Simulation summary

When Co3NiSi8 (space group R-3m) (+1% uniaxial strain along [11-20], other dimensions held) is calculated with PBE, the mean NN distance is 2.307 Å, the shortest center-to-vertex distance in the Ni coordination polyhedron is 2.341 Å and the distance from Ni to its farthest first-shell neighbor is 2.389 Å.